A pair made of the Si vacancy and H at an interstitial site in 4H-SiC (P63mc) (4H polytype, charge -2, C1 but nearly Cs symmetry) was studied in DFT (r2SCAN), where its bond length H-C (at the defect) equals 1.100 Å and its net spin moment equals 1 μB.